| Crystal | Space group | System | Method | Remark | Result |
|---|---|---|---|---|---|
| the reaction RhCl(CO)2* + B* → Rh(CO)2* + BCl* on Rh(100) | - | - | harmonic transition-state theory on RPBE//rev-vdW-DF2 | - | log10 of the site-normalized forward rate constant in s⁻¹ at unit coverages, 200 °C 5.2; log10 of the site-normalized forward rate constant in s⁻¹ at unit coverages, 300 °C 6.5; log10 of the site-normalized forward rate constant in s⁻¹ at unit coverages, 400 °C 7.4; log10 of the site-normalized backward rate constant in s⁻¹ at unit coverages, 300 °C 5.8 |
| Hf₀.₅Zr₀.₅O₂/SiO₂ (IL)/Si(001) | - | Si atom (bonded to 3 O at 1.62 to 1.63 Å and 1 Si at 2.35 Å; 2.1 Å from the defect's centre; 0.8 Å into the amorphous SiO2 from the SiO2/Hf0.5Zr0.5O2 interface nearest the channel's lower face) at an O vacancy (charge 0; 0.8 Å into the amorphous SiO2 from the SiO2/Hf0.5Zr0.5O2 interface nearest the channel's lower face) in a stack | HSE06 ΔSCF | atoms' shifts narrowly missed their lab check; one small model of the interface; atoms move off their sites; the frozen core made Si's shifts 12% too large in test molecules; includes this model's interface dipole | Si 2p core-level shift relative to the mean binding energy inside defect-free Si 2.49 eV |
| reaction Ni(tmeda)Cl2(g) + 5 SiH2Cl2(g) → NiSi(s) + tmeda(g) + 4 SiHCl3(g) + 3 H2(g) | - | tmeda: tetramethylethylenediamine | r2SCAN+rVV10//rev-vdW-DF2 | this method missed its lab check, putting depositions too far uphill | reaction energy (electronic) -1.57 eV; reaction Gibbs energy at 200 °C with all gaseous species at partial pressures of 1 bar -2.80 eV; reaction Gibbs energy at 300 °C with all gaseous species at partial pressures of 1 bar -3.01 eV; reaction Gibbs energy at 400 °C with all gaseous species at partial pressures of 1 bar -3.23 eV |
| the reaction SiH2F* → SiHF* + H* on Ir(100) | - | - | harmonic transition-state theory on RPBE//rev-vdW-DF2 | no saddle, as the path falls straight to the products; a reactant or product has no intact minimum | log10 of the site-normalized backward rate constant in s⁻¹ at unit coverages, 300 °C 1.8 |
| bare Co(0001) | - | ordered monolayer of the carboxylic acid C13H23F3O2 (R-COOH → RCOO* + ½ H2, R = 12,12,12-trifluorododecyl), 3.17 molecules per nm², 1 per cell | rev-vdW-DF2 | not checked against measurements | average reaction energy per adsorbate (uncoated surface and gas as reference, negative = favourable) -1.94 eV; grafting energy per unit area from the vapour onto the ungrafted surface (negative = favourable) -6.1 eV/nm²; work function Φ of the uncoated substrate 5.23 eV |
| SiC | No. 216 | Cr substituting for Si at the C core of the Lomer edge dislocation, Burgers vector 1/2⟨110⟩, line along ⟨110⟩, glide plane (001), core structure: 5/7 ring, one defect per 12.3 Å of line | HSE06 on r2SCAN geometries | the same calculation in r2SCAN missed its lab check in Si; the crystal between the cell's cores is strongly sheared | defect–dislocation interaction energy at defect charge q = 0, with attraction counted as positive 0.70 eV |
| third transition state (TS3) on the pathway in which H₂PO₄⁻ attacks Si(CH₃)₂(NH₂)-NHSiH₃ (a cluster representing SiCN) in water and cleaves its Si–N bond | - | 3 further explicit waters, etchant at 1 mol/L, associative path; at this point: Si-N breaks | ωB97M-V/SMD//B3LYP-D4 | - | Wiberg bond order between the central Si and the leaving N 0.12; IAO charge on the central Si atom 1.64 e; net atomic charge of the leaving N from IAO population analysis -1.00 e |
| amorphous HfF₄ model | - | reaction Hf(OCH3)4* → Hf vacancy + Hf(OCH3)4(g) at a top Hf atom (originally bonded to 6 F), lateral cell area of 1.39 nm² | HSE06-D3(BJ)//r2SCAN+rVV10 | not checked against measurements; a state may be metastable; one site of one small amorphous model | desorption energy of the etching product 3.64 eV |
| amorphous In-Ga mixed oxide with a molar In-to-Ga ratio of 2:1 | - | In atom (bonded to 5 O at 2.04 to 2.31 Å), quenched, defect-free, sample ID 3 | LAK on r2SCAN geometries | such values missed their lab check, which had only other elements; a learned potential made the glass | ¹¹⁵In nuclear quadrupole coupling constant (C_Q) 176 MHz |
| five-coordinate site of GaF₃(011̄2) | - | reaction Ga(tfac)3* → Ga vacancy + Ga(tfac)3(g) (tfac = trifluoroacetylacetonate) at a top Ga atom (originally bonded to 5 F), lateral cell area of 2.01 nm² | RPBE//r2SCAN+rVV10 | not checked against measurements; a state may be metastable | desorption energy of the etching product -1.72 eV |
| bare wurtzite ZnO(101̄0) | - | ordered monolayer of the carboxylic acid C13H10O2 (R-COOH → RCOO* + H*, R = biphenyl-4-yl, H* on a surface anion) | r2SCAN+rVV10 on rev-vdW-DF2 geometries | this kind of calculation missed its lab check | energetically most favorable coverage on a per-molecule basis (out of 2.39, 2.98 and 3.98) 2.98 molecules/nm² |
| TiN | No. 225 | atomic copper adsorbed on the (100) surface, Cu bound to 2 terrace Ti midway between steps, Cu–Cu spacing 8.4 Å parallel to the steps, which run along [010] between 10.5 Å terraces on non-reconstructed vicinal (501) | DFT (PBEsol) | not checked against measurements | E − E(most stable terrace site) 0.03 eV |
| SnZn₂O₄ | No. 91 | iridium atom occupying a zinc lattice site, Wyckoff 4a site, 6-fold coordinated by O, mean neighbour distance 2.13 Å | r2SCAN with HSE06 band edges | - | ZPL (e⁻ capture at q = +2) 1.77 eV; dFC (electron capture, initial charge state +2) 0.66 eV; mean energy of the phonons coupled to electron capture by a center of charge +2 65 meV; lower bound to the Huang-Rhys S factor for electron capture at a centre in charge state +2 10.3; classical nonradiative multiphonon (NMP) barrier for electron capture in charge state +2 0.46 eV; full width at half maximum of the emission band at 300 K for electron capture at charge +2 0.53 eV |
| hydroxylated α-cristobalite SiO₂(101) (single silanols, 4.9 OH/nm²) | - | reaction O-H* + SiH3(NEt2) → O-SiH3* + HNEt2 (first ligand exchange), periodic cell with a 1.63 nm² cross section | HSE06-D3(BJ)//r2SCAN+rVV10 | - | theoretical electronic gap of the thin slab model with its surface states prior to the reaction step 7.75 eV; highest occupied orbital energy E_HOMO of the unreacted slab (vacuum level at zero) -9.19 eV; lowest unoccupied orbital energy of the unreacted slab on the vacuum scale -1.44 eV; theoretical thin-slab band gap including surface states at the transition state 6.65 eV; theoretical E_LUMO − E_HOMO of the thin slab after the step (surface states counted, any volatile product removed) 7.59 eV; E_HOMO − E_vac of the slab after the reaction step with any gaseous product removed -8.89 eV |
| V_O–2F complex near the a-HfO₂/monolayer MoS₂ interface | - | 1.1 angstroms inside the HfO₂ (amorphous) from interface 1 | HISS | one site in one model; the defect moves or rebonds away from this site; a lower structure may be missing; not checked against measurements | binding energy (positive if bound) relative to 2 free F atoms (Fermi level at the VBM of monolayer MoS2) 5.31 eV; binding energy (positive if bound) relative to 2 free F atoms (Fermi level at mid-gap of monolayer MoS2) 7.45 eV; binding energy (positive if bound) relative to 2 free F atoms (Fermi level at the CBM of monolayer MoS2) 9.60 eV |
| GaAs | No. 216 | Se_As at the Ga core of the 30° Shockley partial dislocation, Burgers vector 1/6⟨112⟩, line along ⟨110⟩, glide plane (111), core structure: glide set, with its core atoms paired along the line, one defect per 16.0 Å of line | HSE06 on r2SCAN geometries | the same calculation in r2SCAN missed its lab check in Si; includes the potential of a charged line, which depends on the cell | defect–dislocation interaction energy at defect charge q = +1, with attraction counted as positive 0.37 eV |